Computed values

r²SCAN+rVV10 predicts that PhSH adsorbed on Ru(0001), with a full layer of H in fcc hollows (undissociated, 0.99 molecules/nm²) has a shortest nonbonded distance from adsorbate S to surface Ru of 3.59 Å.
DFT (r2SCAN) predicts that Ta incorporated on the Ga sublattice (Ta_Ga) in hexagonal gallium nitride (defect charge of +2) (remark: such values missed their lab check) has an initial-state N 1s binding-energy shift from the perfect crystal (mean over 3 atoms 1.9 Å from the defect's centre, the lower in value of 2 sorts there) of 1.31 eV, an initial-state N 1s binding-energy shift from the perfect crystal (one atom 1.9 Å from the defect's centre, the higher in value of 2 sorts there) of 1.38 eV and an initial-state N 1s binding-energy shift from the perfect crystal (one atom 3.2 Å from the defect's centre) of 0.92 eV.